First-principles data

1. K₂ZnGeSe₄ in I4̄, #82: DFT-r2SCAN high-frequency dielectric constant ε∞ (r2SCAN) 5.15
2. BaMgMo₂O₈ (barium magnesium molybdenum oxide) in P3̄m1, #164: DFT-r2SCAN high-frequency dielectric constant ε∞ (r2SCAN) 2.95
3. scheelite-type AgReO₄: DFT-r2SCAN high-frequency dielectric constant ε∞ (r2SCAN) 4.27
4. Th₂COF₂ in R3m, #160: DFT-r2SCAN high-frequency dielectric constant ε∞ (r2SCAN) 5.62
5. Sb₂(AsO₄)(PO₄) in Pm, #6: DFT-r2SCAN high-frequency dielectric constant ε∞ (r2SCAN) 3.57
6. NaTl2GaF6 in Fm-3m: DFT-r2SCAN high-frequency dielectric constant ε∞ (r2SCAN) 2.89
7. Sn₂SeI₂ in R3̄m, #166: DFT-r2SCAN high-frequency dielectric constant ε∞ (r2SCAN) 10.38
8. Re₂O₅(SO₄)₂ in Pbcm, #57: DFT-r2SCAN high-frequency dielectric constant ε∞ (r2SCAN) 3.57
9. NaZnP in P4/nmm: DFT-r2SCAN high-frequency dielectric constant ε∞ (r2SCAN) 7.83
10. Bi2OS2 in P4/nmm: DFT-r2SCAN high-frequency dielectric constant ε∞ (r2SCAN) 13.50
11. half-Heusler HfPtSn: DFT-r2SCAN high-frequency dielectric constant ε∞ (r2SCAN) 14.74
12. RhSbAs in P2₁/c, #14: DFT-r2SCAN high-frequency dielectric constant ε∞ (r2SCAN) 25.94
13. NaMgAs (sodium magnesium arsenide) in P4/nmm, #129: DFT-r2SCAN high-frequency dielectric constant ε∞ (r2SCAN) 6.69
14. YCuSe₂ (yttrium copper selenide) in P3m1, #156: DFT-r2SCAN high-frequency dielectric constant ε∞ (r2SCAN) 8.66
15. brucite Mg(OH)₂: DFT-r2SCAN high-frequency dielectric constant ε∞ (r2SCAN) 2.53; vs measured: electronic permittivity = 2.5 (brucite, single crystal, along c, square of measured refractive index)
16. BaSe3 in P-421m: DFT-r2SCAN high-frequency dielectric constant ε∞ (r2SCAN) 7.26